{"compound": "CaPt2ZnGe", "space_group": "P4/nmm", "method": "HSE06 hybrid DFT", "remark": "without LO-TO splitting", "highest phonon wavenumber at q = 0 (without LO–TO splitting) [cm-1]": 254}
{"compound": "Cs₂Ag₂NiPdSe₄", "space_group": "Pmm2, no. 25", "method": "PET-OMat-S (machine-learned potential)", "remark": "without LO-TO splitting", "highest phonon wavenumber at q = 0 (without LO–TO splitting) [cm-1]": 255}
{"compound": "barium scandium tantalum oxide (Ba₂ScTaO₆)", "space_group": "P4/mmm, no. 123", "system": "uniaxial strain ∥ [001]: -1%", "method": "DFT (PBEsol)", "remark": "without LO-TO splitting", "highest phonon wavenumber at q = 0 (without LO–TO splitting) [cm-1]": 776}
{"compound": "La3AuO6", "space_group": "P2/m", "method": "SevenNet-0+D3(BJ) (machine-learned potential)", "remark": "without LO-TO splitting", "highest phonon wavenumber at q = 0 (without LO–TO splitting) [cm-1]": 578}
{"compound": "Y2ScInN4", "space_group": "Cmmm", "method": "r2SCAN meta-GGA", "remark": "without LO-TO splitting", "highest phonon wavenumber at q = 0 (without LO–TO splitting) [cm-1]": 629}
{"compound": "Ba3MoN3", "space_group": "Cmcm", "method": "PET-OMat-S (machine-learned potential)", "remark": "without LO-TO splitting", "highest phonon wavenumber at q = 0 (without LO–TO splitting) [cm-1]": 709}
{"compound": "ordered Ti₂IrSi₁.₅Ge₀.₅", "space_group": "Amm2, no. 38", "method": "MACE-MPA-0 (machine-learned potential)", "remark": "without LO-TO splitting", "highest phonon wavenumber at q = 0 (without LO–TO splitting) [cm-1]": 397}
{"compound": "CAl4Cl6O", "space_group": "R3m", "method": "rVV10", "remark": "without LO-TO splitting", "highest phonon wavenumber at q = 0 (without LO–TO splitting) [cm-1]": 2038}